## monoclinic (P21/c) Hf0.5Zr0.5O2 with N on 3.12% of the anion sites and compensating vacancies on 1.56% of the O sites, clamped to the polar phase's (001) plane at 0% biaxial strain, in its own lowest orientation, one quasi-random Hf16Zr16O61N2 cell
PBEsol results
remark: not checked against measurements
mean static relative permittivity at constant strain: 19.3
static εzz at fixed strain, z along the film normal, the long axis along z and the twofold axis normal to z: 16.6
one third of the trace of the optical dielectric tensor: 5.23
smallest principal component of the clamped static dielectric tensor: 16.3
intermediate principal static dielectric constant (strain-clamped): 20.7
largest principal low-frequency dielectric constant, clamped (fixed strain): 21.1

## monoclinic (P21/c) HfO2 with Si on 6.25% of the cation sites and uncompensated vacancies on 3.12% of the O sites, stress-free, one quasi-random Hf30Si2O62 cell
LDA results
remark: not checked against measurements
mean static relative permittivity at constant strain: 17.2
one third of the trace of the optical dielectric tensor: 5.10
smallest principal component of the clamped static dielectric tensor: 14.9
intermediate principal static dielectric constant (strain-clamped): 17.2
largest principal low-frequency dielectric constant, clamped (fixed strain): 19.6

## tetragonal (P42/nmc) Hf0.5Zr0.5O2 with Lu on 6.25% of the cation sites and compensating vacancies on 1.56% of the O sites, clamped to the polar phase's (111) plane at 0% biaxial strain, in its own lowest orientation, one quasi-random Hf15Zr15Lu2O63 cell
PBEsol results
remark: the same calculation in r2SCAN+rVV10 missed its lab check
mean static relative permittivity at constant strain: 46.5
static εzz at fixed strain, z along the film normal and the fourfold axis at about 55° to z: 44.6
smallest principal component of the clamped static dielectric tensor: 21.2
intermediate principal static dielectric constant (strain-clamped): 57.9
largest principal low-frequency dielectric constant, clamped (fixed strain): 60.3

## monoclinic Hf0.5Zr0.5O2 (P21/c) alloyed with Si at 6.25% of the metal sites, polar-phase (111) in-plane lattice, ε∥ = +3%, this phase in its lowest-energy epitaxial orientation, single quasirandom Hf15Zr15Si2O64 supercell
r2SCAN+rVV10 results
remark: not checked against measurements
mean static relative permittivity at constant strain: 20.1
out-of-plane static dielectric constant (constant strain, long axis ~55° and twofold axis ~55° from the film normal, normal inside the obtuse angle): 19.7
one third of the trace of the optical dielectric tensor: 4.75
smallest principal component of the clamped static dielectric tensor: 16.5
intermediate principal static dielectric constant (strain-clamped): 21.4
largest principal low-frequency dielectric constant, clamped (fixed strain): 22.4

## monoclinic HfO2 (P21/c) alloyed with Gd and Ta at 6.25% and 6.25% of the metal sites, respectively, zero pressure, one Hf28Gd2Ta2O64 SQS
LDA results
mean static relative permittivity at constant strain: 18.1
smallest principal component of the clamped static dielectric tensor: 14.6
intermediate principal static dielectric constant (strain-clamped): 18.9
largest principal low-frequency dielectric constant, clamped (fixed strain): 20.8

## perovskite-structured BaZrO3, (111)-oriented film under -2% biaxial strain, space group P-1, pseudocubic axes with a ≤ b ≤ c, single domain, 0 K, constant strain
r2SCAN+rVV10 with PBEsol's Born charges and ε∞ results
remark: not checked against measurements; its symmetry isn't settled
mean zero-frequency dielectric permittivity ε(0): 40.1
static out-of-plane permittivity: 44.8
εs along a: 40.7
static dielectric constant along b: 40.1
zero-frequency relative permittivity for E ∥ c: 39.7

## t-Hf0.5Zr0.5O2 (space group P42/nmc) co-doped with 12.5% La and 6.25% Si on cation sites plus 3.12% compensating V_O per O site, zero pressure, one Hf13Zr13La4Si2O62 SQS
r2SCAN+rVV10 results
remark: this method missed its lab check; the tetragonal cell is distorted, and is tetragonal only on average
mean static relative permittivity at constant strain: 26.4
smallest principal component of the clamped static dielectric tensor: 24.3
intermediate principal static dielectric constant (strain-clamped): 26.3
largest principal low-frequency dielectric constant, clamped (fixed strain): 28.6

## vacancy-compensated Mg-doped Pca2₁ Hf0.5Zr0.5O2, Mg on 3.12% of cation sites and vacancies on 1.56% of O sites, (111) film, -3% biaxial strain, one Zr16Hf15MgO63 SQS
PBEsol results
remark: not checked against measurements
mean static relative permittivity at constant strain: 23.4
clamped out-of-plane dielectric constant of the film (static): 25.4
one third of the trace of the optical dielectric tensor: 5.26
long-axis (a) static dielectric constant, strain-clamped: 19.7
clamped static relative permittivity along b: 24.1
εcc(0) at fixed strain, c being the polar axis: 26.5